monoclinic HfS3TeZr (space group Cm), -0.75% biaxial strain in the (100) plane by vdW-DF2 => strain energy per atom 1.311 meV per atom, average of the two in-plane principal stresses (tension taken as positive) -0.909 GPa
HfTi2S6 (space group P-31m), -1.5% biaxial strain in the (0001) plane by rVV10 => strain energy per atom 4.957 meV per atom, average of the two in-plane principal stresses (tension taken as positive) -2.632 GPa
tetragonal Mg4O5Zn (space group I4/m), +1.5% biaxial strain in the (100) plane by DFT-r2SCAN => strain energy per atom 4.153 meV per atom, average of the two in-plane principal stresses (tension taken as positive) 4.817 GPa
kesterite Cu2GeS4Zn (space group I-4), +1.5% biaxial strain in the (110) plane by rev-vdW-DF2 => strain energy per atom 3.672 meV per atom, average of the two in-plane principal stresses (tension taken as positive) 1.946 GPa
orthorhombic CdHg2S3TeZn (space group Amm2), +6.75% shear strain between [010] and [001] by DFT-r2SCAN => strain energy per atom 10.38 meV per atom, τ_shear 1.867 GPa
rhombohedral As2SSe2 (space group R-3m), -1.5% biaxial strain in the (0001) plane by r²SCAN+D3(BJ) => strain energy per atom 4.682 meV per atom, average of the two in-plane principal stresses (tension taken as positive) -2.278 GPa
CaO (space group P63/mmc), +0.75% biaxial strain in the (0001) plane by rigid-ion Morse (force field) => strain energy per atom 1.134 meV per atom, average of the two in-plane principal stresses (tension taken as positive) 1.742 GPa
tetragonal GeLi2MgTe4 (space group I-4), +2% biaxial strain in the (001) plane, other dimensions held by CHGNet 0.3.0 (machine-learned potential) => strain energy per atom 3.437 meV per atom, average of the two in-plane principal stresses (tension taken as positive) 0.857 GPa
Al2NP (space group R3m), -4.5% biaxial strain in the (0001) plane, other dimensions held by DFT-PBEsol => strain energy per atom 47.90 meV per atom, average of the two in-plane principal stresses (tension taken as positive) -11.81 GPa
orthorhombic CsPbBr3 (space group Pnma), +0.8% uniaxial strain along [001] by vdW-DF3-opt2 => strain energy per atom 0.149 meV per atom, uniaxial stress (tension positive) 0.166 GPa
tetragonal GeP2Zn (space group P-4m2), +1% biaxial strain in the (001) plane by PET-MAD-S 1.6 (machine-learned potential) => strain energy per atom 1.483 meV per atom, average of the two in-plane principal stresses (tension taken as positive) 1.181 GPa
orthorhombic Mg3Se4Zn (space group Amm2), +1% biaxial strain in the (010) plane by DFT-r2SCAN => strain energy per atom 1.304 meV per atom, average of the two in-plane principal stresses (tension taken as positive) 0.783 GPa
rhombohedral Mg2Pb3S5 (space group R-3m), +1% uniaxial strain along [1-100] by DFT (LDA) => strain energy per atom 0.569 meV per atom, uniaxial stress (tension positive) 0.801 GPa
Pb4S2SeTe (space group P4mm), +3% uniaxial strain along [100] by rev-vdW-DF2 => strain energy per atom 4.413 meV per atom, uniaxial stress (tension positive) 1.550 GPa
2H-SiC (space group P63mc), +3% shear strain between [1-100] and [0001] by DFT-PBEsol => strain energy per atom 4.357 meV per atom, τ_shear 4.492 GPa
Hf2SnS2Se4 (space group P3m1), -1% uniaxial strain along [11-20] by rVV10 => strain energy per atom 0.846 meV per atom, uniaxial stress (tension positive) -1.087 GPa